Calculated properties

PBEsol predicts that cadmium-site gallium in magnesium cadmium mercury selenide MgCdHg₂Se₄ (#121) (1 in every 4 substituted) has a substitution energy of 0.46 eV. PBEsol predicts that tellurium-site iodine in ZrHfCTe (#186) (1 in every 8 substituted) (remark: doubtful) has a substitution energy of 0.73 eV. PBEsol predicts that yttrium-site strontium in M'-yttrium tantalate (#13) (1 in every 4 substituted) has a substitution energy of 4.46 eV. r2SCAN gives Cu substituting for Ni in PdNiF6 (R-3) (1 in 4) a substitution energy of 1.54 eV.